First-principles data

[LDA] CrGaP [P-62m, no. 189] (remark: doubtful: it includes the strain energy of another functional's geometry): formation energy = -0.09 eV per atom
[GGA-PBEsol] Ag2BaSb4Ti [P4mm, no. 99]: formation energy = -0.28 eV per atom
[GGA-PBE] In2GaAlP4 [P-4m2]: formation energy = -0.36 eV per atom
[GGA-PBE] CuBiF4 [Cmmm]: formation energy = -1.79 eV per atom